DFT results

With HSE06, we obtain for Y2Ni2O7 (space group Fd-3m) a calculated bandgap energy of 1.8 eV.
With r2SCAN+U+rVV10 shifted to the HSE06 gap, we obtain for C18H30Ni2O24Zn (space group C2) a refractive index in the long-wavelength limit of 1.69, an electronic contribution to the dielectric constant of 2.85, a n at 589 nm of 1.72, an optical anisotropy Δn in the long-wavelength limit of 0.273, a refractive-index anisotropy at 589 nm of 0.305 and a ν_d of 28.
With r²SCAN, we obtain for Nb10Si6B (space group P-31m) a Re ε_r at 633 nm wavelength of 0.93 and an Im(ε) at 633 nm of 24.
Calculations on FeZnI4 (space group I-4) with r2SCAN+U+rVV10 yield a V_zz(I) of -33.0 ×10²¹ V/m², a (V_xx − V_yy)/V_zz at the I site of 0.83, an I NQCC (absolute value) of 549 MHz and a maximum iodine nuclear quadrupole resonance (NQR) frequency of 149 MHz.